Compound, Space group, Case, Method, Remark, Formation energy E_f [eV]
monoclinic GaBPSb, "Cm, #8", "Va(B)× (site 3 of 3), vs. pure elements, 24 atoms/cell", HSE06, doubtful: it includes the strain energy of another functional's geometry, 0.55
cubic Ni₄HfMg, "F-43m, #216", "Va(Ni)×, vs. pure elements, 24 atoms/cell", PET-OMat-S (machine-learned potential), -, 1.96
tetragonal Ga₃InPt₄Y₂, "P-4m2, #115", "Va(Pt)× (site 3 of 3), vs. pure elements, 30 atoms/cell", r²SCAN+SOC, -, 1.89
rhombohedral BiRh₂MgO₆, "R3, #146", "Va(Rh)× (site 1 of 2), vs. pure elements, 40 atoms/cell", PBEsol, -, 1.83
monoclinic Sn₃Ge₇Si₂, "Cm, #8", "Va(Ge)× (site 2 of 7), vs. pure elements, 36 atoms/cell", PBEsol, -, 1.35
tetragonal Ni₄IrLa₂Sb₃, "P-4m2, #115", "Va(La)×, vs. pure elements, 30 atoms/cell", PET-OMat-S (machine-learned potential), -, 3.99
tetragonal Y₅BSe₄, "I4/m, #87", "Se(B)×, vs. pure elements, 40 atoms/cell", optB88-vdW, doubtful: it includes the strain energy of another functional's geometry, -2.45
triclinic Y₆As₂SbBi₃, "P-1, #2", "Va(Y)× (next to 2 As, 3 Bi and 1 Sb), vs. pure elements, 36 atoms/cell", PBEsol, -, 4.47
tetragonal Zn₆S₂Se₃Te, "P-4m2, #115", "Va(Se)× (site 2 of 2), vs. pure elements, 24 atoms/cell", HSE06, -, 3.70
tetragonal InPd₂Zr₃, "P4/mmm, #123", "Va(Pd)×, vs. pure elements, 24 atoms/cell", AM05, doubtful: it includes the strain energy of another functional's geometry, 2.69
tetragonal Ag₃Au₁₂Pd, "P4/mmm, #123", "Va(Au)× (site 5 of 5), vs. pure elements, 32 atoms/cell", TM, doubtful: it includes the strain energy of another functional's geometry, 1.12
Hf2TiGeO8, P2/m, "neutral O vacancy (next to 1 Hf and 2 Ti), 24-atom cell, from the pure elements", r²SCAN, -, 6.11